Simulation summary

## reaction AlH3(N(CH3)3)* → AlH3* + N(CH3)3* on Ir(111) precovered with 2.5 Me-amd per nm², 1.61 nm² cell, Me-amd: N,N'-dimethylacetamidinate
harmonic transition-state theory on RPBE//rev-vdW-DF2 results
remark: it may split as it lands; the barrier may be too high, as the path starts above the reactants' lowest state; may be too fast, as any rise to the separated fragments isn't counted
log10(k1/s⁻¹), forward step, T = 200 °C: -8.2
log10(k1/s⁻¹), forward step, T = 300 °C: -4.4
log10(k1/s⁻¹), forward step, T = 400 °C: -1.8

## reaction Al(Me-amd)(C2H5)2* → Al(Me-amd)(C2H5)* + C2H5* on Al/Cu-terminated θ-CuAl2(101), Me-amd: N,N'-dimethylacetamidinate
harmonic transition-state theory on RPBE//rev-vdW-DF2 results
remark: the reactant is unbound in this method, so this means little
log10(k1/s⁻¹), forward step, T = 200 °C: 9.3
log10(k1/s⁻¹), forward step, T = 300 °C: 9.9
log10(k1/s⁻¹), forward step, T = 400 °C: 10.3

## RhH(CO)₄(ads) → RhH(CO)₃(ads) + CO(ads) on O-covered Rh(111), initial O coverage 7.9 atoms nm⁻², in-plane cell area 1.01 nm²
harmonic transition-state theory on r²SCAN+rVV10//rev-vdW-DF2 results
remark: the same calculation in rev-vdW-DF2 missed its lab check on clean surfaces' barriers; a ligand is bound by another atom than usual; the layer rearranges into a higher form than its reference, and a lower one may exist; an adsorbed state may be short-lived; it may split as it lands; the search may have missed a lower arrangement of the layer; no saddle, and the path may rise further; the slab's lower magnetic state isn't used; may be too fast, as any rise to the separated fragments isn't counted
log10(k1/s⁻¹), forward step, T = 200 °C: 9.4
log10(k1/s⁻¹), forward step, T = 300 °C: 10.1
log10(k1/s⁻¹), forward step, T = 400 °C: 10.6

## the reaction Ru(acac)2(CO)2* → Ru(acac)(CO)2* + acac* on Ru(10-11), acac: acetylacetonate
harmonic transition-state theory on rev-vdW-DF2 results
remark: this method missed its lab check on barriers
log10(k1/s⁻¹), forward step, T = 200 °C: 10.9
log10(k1/s⁻¹), forward step, T = 300 °C: 11.3
log10(k1/s⁻¹), forward step, T = 400 °C: 11.5
lg(k_rev/s⁻¹) at 300 °C, site-normalised, unit coverages: -0.3
log10 of the probability of reaction per surface impingement from the gas at 300 °C: 0.0

## reaction Ru(tmm)(CO)3* → Ru(CO)3* + tmm* on Al-terminated RuAl(100) precovered with 3.1 CH3CH(CH2)CH3 per nm², 1.61 nm² cell, tmm: trimethylenemethane
harmonic transition-state theory on r²SCAN+rVV10//rev-vdW-DF2 results
remark: the same calculation in rev-vdW-DF2 missed its lab check on clean surfaces' barriers; only an estimate, as no saddle converged; may be too fast, as any rise to the separated fragments isn't counted
log10(k1/s⁻¹), forward step, T = 200 °C: -20.3
log10(k1/s⁻¹), forward step, T = 300 °C: -14.5
log10(k1/s⁻¹), forward step, T = 400 °C: -10.5
log10 of the reactive sticking coefficient at 300 °C, neglecting site blocking by the layer: -23.5

## N₂O(ads) → N₂(ads) + O(ads) on Mo(110) at a CH₂CHCH₂ precoverage of 2.7 nm⁻², in-plane cell area 1.12 nm²
harmonic transition-state theory on rev-vdW-DF2 results
remark: this method missed its lab check on clean surfaces' barriers; an adsorbed state may be short-lived; it may split as it lands
log10(k1/s⁻¹), forward step, T = 200 °C: 12.8
log10(k1/s⁻¹), forward step, T = 300 °C: 12.8
log10(k1/s⁻¹), forward step, T = 400 °C: 12.8

## reaction CoCp(CO)2* → Co(cyclo[CCHCHCHCH])(CO)2* + H* on Co/Si-terminated CoSi2(110)
harmonic transition-state theory on r²SCAN+rVV10//rev-vdW-DF2 results
remark: the same calculation in rev-vdW-DF2 missed its lab check on barriers; it probably has a faster way to split
log10(k1/s⁻¹), forward step, T = 200 °C: 4.2
log10(k1/s⁻¹), forward step, T = 300 °C: 5.8
log10(k1/s⁻¹), forward step, T = 400 °C: 7.0
lg(k_rev/s⁻¹) at 300 °C, site-normalised, unit coverages: 0.5
log10 of the probability of reaction per surface impingement from the gas at 300 °C: 0.0

## CH₃C(CH₃)NH* → CH₃C(CH₃)N* + H* on the Al-terminated NiAl(100) surface
harmonic transition-state theory on RPBE//rev-vdW-DF2 results
log10(k1/s⁻¹), forward step, T = 200 °C: 3.1
log10(k1/s⁻¹), forward step, T = 300 °C: 5.2
log10(k1/s⁻¹), forward step, T = 400 °C: 6.7
lg(k_rev/s⁻¹) at 300 °C, site-normalised, unit coverages: -1.3
log10 of the probability of reaction per surface impingement from the gas at 300 °C: -1.2